Within r²SCAN, a Ga atom (bonded to 4 O; to 5 O without the defect; 3.23 Å from the defect) at interstitial H (charge -1; as H on metal; nearest metals Ga at 1.7 Å, Zn at 1.9 Å, Ga at 2.5 Å, Ga at 2.6 Å and Ga at 3.2 Å) in a-In–Ga–Zn–O with cation ratio In:Ga:Zn = 1:4:1 (remark: not checked against measurements; a learned potential made the glass; usually not the lowest form at this charge; without the cell's charged background, about 0.2 eV higher per unit of positive charge; with the core hole its sign may differ) is found to have an initial-state Ga 1s binding-energy shift (relative to its element's mean in the defect-free film) of 0.11 eV and an initial-state Ga 1s binding-energy shift (relative to the same atom without the defect) of 0.13 eV.

Within r²SCAN, a Ga atom (neighbours O at 1.95, 1.97, 1.98 and 2.12 Å; H at 1.59 Å; nearest metal Ga at 3.02 Å; 1.59 Å from the defect) at an O vacancy holding two H (charge 0; as two H on metals; the missing O was bonded to 3 Ga; nearest metals Ga at 1.9 Å, Ga at 2.3 Å, Ga at 2.4 Å, Ga at 2.9 Å and Ga at 3.0 Å) in In-Ga-O in the amorphous phase (In:Ga at. ratio 1:2) (remark: not checked against measurements; a learned potential made the glass; with the core hole its sign may differ) is found to have an initial-state Ga 1s binding-energy shift (relative to its element's mean in the defect-free film) of 0.07 eV and an initial-state Ga 1s binding-energy shift (relative to the same atom without the defect) of -0.36 eV.

A Ga atom (bonded to 5 O; 4.00 Å from the defect) at interstitial H (charge +1; as a hydroxyl; nearest metals Ga at 2.4 Å, Zn at 2.6 Å, Ga at 2.6 Å, Zn at 3.1 Å and Ga at 3.1 Å) in Ga-Zn-O in the amorphous phase (Ga:Zn at. ratio 5:1) was studied in r²SCAN (remark: not checked against measurements; a learned potential made the glass; includes a lasting rearrangement of the glass; without the cell's charged background, about 0.2 eV higher per unit of positive charge; with the core hole its sign may differ), where its initial-state Ga 1s binding-energy shift (relative to its element's mean in the defect-free film) equals 0.41 eV and its initial-state Ga 1s binding-energy shift (relative to the same atom without the defect) equals 0.07 eV.

A Ga atom (bonded to 4 O; 3.98 Å from the defect) at an O vacancy (charge +2; the missing O was bonded to 3 Ga; nearest metals Ga at 2.2 Å, Ga at 2.6 Å, Ga at 2.9 Å, Ga at 3.1 Å and Ga at 3.1 Å) in In-Ga-O in the amorphous phase (In:Ga at. ratio 1:5) was studied in r²SCAN (remark: not checked against measurements; a learned potential made the glass; without the cell's charged background, about 0.2 eV higher per unit of positive charge; with the core hole its sign may differ), where its initial-state Ga 1s binding-energy shift (relative to its element's mean in the defect-free film) equals 0.25 eV and its initial-state Ga 1s binding-energy shift (relative to the same atom without the defect) equals 0.10 eV.

Within r²SCAN, a Ga atom (bonded to 4 O; 3.52 Å from the defect) at an O vacancy (charge 0; the missing O was bonded to 2 Ga and 1 Zn; nearest metals Ga at 1.4 Å, Ga at 1.7 Å, Zn at 2.1 Å, Ga at 3.5 Å and Ga at 3.8 Å) in Ga-Zn-O in the amorphous phase (Ga:Zn at. ratio 2:1) (remark: not checked against measurements; a learned potential made the glass; with the core hole its sign may differ) is found to have an initial-state Ga 1s binding-energy shift (relative to its element's mean in the defect-free film) of 0.03 eV and an initial-state Ga 1s binding-energy shift (relative to the same atom without the defect) of 0.04 eV.

A Ga atom (bonded to 5 O; to 6 O without the defect; 1.75 Å from the defect) at an O vacancy (charge 0; the missing O was bonded to 3 Ga; nearest metals Ga at 1.6 Å, Ga at 1.7 Å, Ga at 1.8 Å, Ga at 3.2 Å and Ga at 3.4 Å) in amorphous Ga2O3 was studied in r²SCAN (remark: not checked against measurements; a learned potential made the glass; with the core hole its sign may differ), where its initial-state Ga 1s binding-energy shift (relative to its element's mean in the defect-free film) equals -0.02 eV and its initial-state Ga 1s binding-energy shift (relative to the same atom without the defect) equals 0.39 eV.

A Ga atom (neighbours O at 1.89, 1.91, 1.94 and 1.99 Å; H at 1.67 Å; nearest metal Ga at 2.88 Å; 1.67 Å from the defect) at interstitial H (charge -1; as H on metal; nearest metals Ga at 1.7 Å, Zn at 1.7 Å, Zn at 2.7 Å, Ga at 3.3 Å and Ga at 3.3 Å) in InGaZnO4 (amorphous) was studied in r²SCAN (remark: not checked against measurements; a learned potential made the glass; usually not the lowest form at this charge; includes a lasting rearrangement of the glass; without the cell's charged background, about 0.2 eV higher per unit of positive charge; with the core hole its sign may differ), where its initial-state Ga 1s binding-energy shift (relative to its element's mean in the defect-free film) equals 0.16 eV and its initial-state Ga 1s binding-energy shift (relative to the same atom without the defect) equals 0.00 eV.